Simulation summary

Formula & Case & Functional & Remark & Defect-induced Si 2p core-level binding energy shift (initial-state approximation, mean of 2 atoms at 4.2 Å from the defect centre) [eV] \\
\hline
nitrided SiO2 on (001) silicon & Si dangling bond (backed by three Si, a model of the Pb1 centre) (charge 0; spin moment 1 μB; 0.6 Å into the Si from the interface; nearest its centre are Si at 0.0 Å, Si at 2.3 Å and Si at 2.3 Å) in a stack & PBEsol on HSE06 geometries & atoms' shifts narrowly missed their lab check; one small model of the interface & -0.01 \\